DFT results

r2SCAN+D3(BJ) predicts that monoclinic Ti₃SSe₅ (space group Cm, No. 8) (with the lattice vectors of Sn₃SSe₅) has a ⟨dNN⟩ of 2.540 angstrom and a Ti-site bond length averaged over the 6 nearest neighbours of 2.599 angstrom.